Computed values

Q: What does r2SCAN give for ordered In0.25Ga0.75As0.5Sb0.5 (space group C2)?
A: The lattice parameter along the a axis is 13.36 angstrom, the b-axis lattice constant is 6.011 angstrom and the length of lattice vector c is 6.020 angstrom.

Q: What does r²SCAN+rVV10 give for D019 MoCo3 (space group P6_3/mmc)?
A: The near-Fermi-level density of states (DOS, window half-width ≈ 0.4 eV) is 0.708 states/eV per atom, the spin polarization near the Fermi level is 1.18 % and the highest spin magnetic moment among all atomic sites is 0.823 μB.

Q: What does PET-MAD-S 1.6 (machine-learned potential) give for Nb substituting for Hf in K2HfTeO6 (space group Fm-3m) (1 in 4)?
A: The substitution energy is 2.3 eV.

Q: What does r2SCAN give for a neutral native Zr interstitial in Ba3ZrTa2O9 (space group P4/mmm) (30 atoms per supercell)?
A: The maximum atomic displacement in the host lattice is 0.450 angstrom.

Q: What does PBEsol give for a (110) film of TiMoC (about 8 Å thick, with V for the outermost Ti)?
A: The workfunction is 3.9 eV.

Q: What does BEEF-vdW give for Ti2RuPt5 (space group Pbam)?
A: The near-Fermi-level density of states (DOS, window half-width ≈ 0.4 eV) is 0.551 states/eV per atom.

Task: estimate the r2SCAN result for Se substituting for S in LiSbS (space group P21/m) (1 in 8).
Answer: lattice parameter along the a axis 4.506 angstrom, b-axis lattice constant 4.405 angstrom, length of lattice vector c 7.198 angstrom, doped-site bond distance d_avg, averaged over the 5 nearest neighbours 2.555 angstrom and relative change in mean atomic volume 1.359 %

Task: estimate the LDA result for a (110)-oriented surface of Mg2Zr2Ti (space group I4/mmm) (4.3 Å thick).
Answer: near-Fermi-level density of states (DOS, window half-width ≈ 0.2 eV) 1.246 states/eV per atom